Computed values

Q: What does r2SCAN-L give for Al on the Ga site (5-fold site) in Ca₂Ir₄ZnGa₃ (P4̄m2) (6.67% Al doping)?
A: The near-Fermi-level density of states (DOS, window half-width ≈ 0.4 eV) is 0.389 states/eV per atom.

Task: estimate the HSE06 hybrid DFT result for a neutral native As interstitial in Ga₆Al₂N₅As₃ (P1) (32 atoms per supercell).
Answer: near-Fermi-level density of states (DOS, window half-width ≈ 0.4 eV) 0.065 states/eV per atom

Task: estimate the TM result for Sn substituting for Ga (9-fold site) in SrAu6Ga4 (P-6m2) (1 in 12).
Answer: near-Fermi-level density of states (DOS, window half-width ≈ 0.4 eV) 0.335 states/eV per atom

Q: What does DFT-LDA give for Pb on the Sc site (next to 5 Bi and 1 Sb) in Sc₄SbBi₃ (P2/c) (6.25% Pb doping)?
A: The near-Fermi-level density of states (DOS, window half-width ≈ 0.4 eV) is 0.245 states/eV per atom.